{"formula": "tetragonal Li2 S4 Sn1 Sr1", "sg": "I4̄2m", "xc": "r²SCAN", "direction-averaged hole mass m_h (harmonic mean) [m₀]": 0.876}